Simulation summary

AcGeMoO6 (P312) was studied in r2SCAN+U, where its nearest neighbours (Ge–O) equals 1.89 Å, its nearest neighbours (Mo–O) equals 1.97 Å and its nearest neighbours (Ac–O) equals 2.56 Å. AgMgPt2O6 (Cmmm) was studied in r2SCAN, where its nearest neighbours (Pt–O) equals 2.01 Å, its nearest neighbours (Ag–O) equals 2.06 Å and its nearest neighbours (Mg–O) equals 2.20 Å. Within r2SCAN+rVV10, C2H9Cl2N5 (P21/c) is found to have a nearest neighbours (H–N) of 1.01 Å, a nearest neighbours (C–N) of 1.31 Å and a nearest neighbours (H–Cl) of 2.06 Å. Within r2SCAN+U, CaCrO(AsO4) (P212121) is found to have a nearest neighbours (As–O) of 1.68 Å, a nearest neighbours (Cr–O) of 1.93 Å and a nearest neighbours (Ca–O) of 2.26 Å. BaSrCa2Pd (P4/mmm) was studied in r2SCAN, where its nearest neighbours (Ca–Pd) equals 2.93 Å, its nearest neighbours (Ba–Pd) equals 3.09 Å and its nearest neighbours (Ba–Sr) equals 4.14 Å. BiRuO4 (P21/c) was studied in r2SCAN, where its nearest neighbours (Ru–O) equals 1.88 Å and its nearest neighbours (Bi–O) equals 2.26 Å. Within r2SCAN+rVV10, CdPSe2S (C2/m) is found to have a nearest neighbours (P–S) of 2.02 Å, a nearest neighbours (P–Se) of 2.19 Å and a nearest neighbours (Cd–S) of 2.75 Å. Within r2SCAN, Gd2Co17 (R-3m) is found to have a nearest neighbours (Co–Co) of 2.28 Å and a nearest neighbours (Gd–Co) of 2.96 Å. BaCu(SeO4)2 (P-1) was studied in r2SCAN, where its nearest neighbours (Se–O) equals 1.63 Å, its nearest neighbours (Cu–O) equals 1.98 Å and its nearest neighbours (Ba–O) equals 2.90 Å. TlPbMn2Cl8 (P-3) was studied in r2SCAN+U+rVV10, where its nearest neighbours (Mn–Cl) equals 2.28 Å, its nearest neighbours (Pb–Cl) equals 2.73 Å and its nearest neighbours (Tl–Cl) equals 3.65 Å. Mn3Cr2V(PO4)6 (P1) was studied in r2SCAN+U, where its nearest neighbours (P–O) equals 1.49 Å, its nearest neighbours (V–O) equals 1.82 Å, its nearest neighbours (Mn–O) equals 1.86 Å and its nearest neighbours (Cr–O) equals 1.97 Å. TiZn2Si (P4/mmm) was studied in r2SCAN, where its nearest neighbours (Ti–Si) equals 2.66 Å and its nearest neighbours (Zn–Zn) equals 2.66 Å. CrMn2Rh9 (P4/mmm) was studied in r2SCAN, where its nearest neighbours (Cr–Rh) equals 2.66 Å, its nearest neighbours (Rh–Rh) equals 2.66 Å and its nearest neighbours (Mn–Rh) equals 2.68 Å. TiNi5Pt6 (C2/m) was studied in r2SCAN, where its nearest neighbours (Ni–Pt) equals 2.63 Å and its nearest neighbours (Ti–Pt) equals 2.65 Å. Cs2CrBr2Cl4 (Fmmm) was studied in r2SCAN+U+rVV10, where its nearest neighbours (Cr–Cl) equals 2.34 Å, its nearest neighbours (Cr–Br) equals 2.49 Å and its nearest neighbours (Cs–Cl) equals 3.49 Å. VRuB2 (Pmc21) was studied in r2SCAN, where its nearest neighbours (B–B) equals 1.76 Å, its nearest neighbours (V–B) equals 2.24 Å and its nearest neighbours (Ru–B) equals 2.26 Å. Within r2SCAN+rVV10, Cs3Bi2P3S12 (P21/c) is found to have a nearest neighbours (P–S) of 1.98 Å, a nearest neighbours (Bi–S) of 2.68 Å and a nearest neighbours (Cs–S) of 3.42 Å. Within r2SCAN+rVV10, La4Bi2SeS (Imma) is found to have a nearest neighbours (La–S) of 3.03 Å, a nearest neighbours (La–Se) of 3.08 Å and a nearest neighbours (La–Bi) of 3.23 Å. K3Re2OBr10 (I422) was studied in r2SCAN+rVV10, where its nearest neighbours (Re–O) equals 1.82 Å, its nearest neighbours (Re–Br) equals 2.51 Å and its nearest neighbours (K–Br) equals 3.29 Å. Within r2SCAN, Y3Sc2Cu3 (Immm) is found to have a nearest neighbours (Sc–Cu) of 2.76 Å and a nearest neighbours (Y–Cu) of 2.98 Å. Within r2SCAN, BaCa2Pd (Cmcm) is found to have a nearest neighbours (Ca–Pd) of 3.04 Å and a nearest neighbours (Ba–Pd) of 3.23 Å. Y4SbPSe2 (P2/m) was studied in r2SCAN+rVV10, where its nearest neighbours (Y–P) equals 2.82 Å, its nearest neighbours (Y–Se) equals 2.88 Å and its nearest neighbours (Y–Sb) equals 2.97 Å. Within r2SCAN, Cs2Be2F7 (C2/m) is found to have a nearest neighbours (Be–F) of 1.50 Å and a nearest neighbours (Cs–F) of 3.06 Å. Within r2SCAN, Nb2Co3Ir3 (Pmmm) is found to have a nearest neighbours (Co–Ir) of 2.61 Å and a nearest neighbours (Nb–Co) of 2.61 Å.